## amorphous InGaZnO₄ (a-InGaZnO₄), Ga atom (with a share of the trapped electrons; neighbours O at 1.93, 1.94 and 2.05 Å; nearest metal Zn at 2.70 Å; 1.95 Å from the defect) at an O vacancy holding one H (charge -1; as H on metal; the missing O was bonded to 1 In, 2 Ga and 1 Zn; nearest metals Ga at 2.0 Å, Zn at 2.0 Å, Ga at 2.2 Å, In at 2.4 Å and Zn at 3.3 Å)
HSE06 on r2SCAN geometries results
remark: such values missed their lab check; a learned potential made the glass; it may ionize in a larger cell; metals trap two of the electrons, and in HSE06 such forms are almost never as stable as charge +1
NQCC C_Q for Ga-71: 30.8 MHz
quadrupole asymmetry parameter η: 0.41